DFT results

Within r²SCAN, the O-site F dopant in a-InGaZnO₄ (270 K/ps quench) (at an O site originally bonded to Ga at 1.82 Å, In at 2.13 Å, In at 2.18 Å) (remark: a learned potential made the glass; not checked against measurements; one site in one model; in a larger cell the conduction band may take its electrons) is found to have a (+/−) thermodynamic transition level below the conduction band edge of -0.72 eV.